Computed values

Compound & Symmetry & Theory & Remark & Result \\
\hline
ZrCoCuIn & F$\bar{4}$3m & r²SCAN & - & modulus of rigidity 68.2 GPa; Young's modulus 174 GPa; Poisson's ratio ν 0.28; crystal density 8.47 g/cm³; modulus of hydrostatic compression 130 GPa; universal anisotropic index 0.50 \\
Ba$_{2}$Ti$_{3}$O$_{8}$ & C2/m & r²SCAN & - & first-order pressure coefficient of the electronic gap 5.1 meV/GPa; calculated band gap volume deformation potential -0.62 eV; calculated hydrostatic deformation potential of the lowest direct gap (dE/d ln V) -0.74 eV; modulus of hydrostatic compression 121 GPa \\
Nb6RhPd & Pm-3 & r²SCAN & metallic, and in good metals electrons carry most of the heat & K/G 2.43; longitudinal acoustic velocity 5.84 km/s; transverse sound velocity 3.01 km/s; average sound velocity 3.37 km/s; Debye temperature T$_{D}$ 389 K; κ$_{L}$,min 0.99 W/mK \\
C$_{19}$H$_{14}$O$_{2}$S$_{3}$ & P$\bar{1}$ & r²SCAN+rVV10 shifted to the HSE06 gap & - & zero-frequency electronic refractive index 2.01; high-frequency dielectric constant 4.05; real refractive index (589 nm) 2.21; static electronic birefringence 0.526; optical birefringence at 589 nm 0.845; photon energy at which the direct absorption coefficient reaches 1 μm⁻¹ 2.70 eV \\